Within r2SCAN with HSE06 band edges, Li on Mg's site in SrMg2S3 in P-3m1 (remark: further charges may be stable) is found to have an emission bandwidth at 300 K for electron capture by a center of charge 0 of 0.50 eV.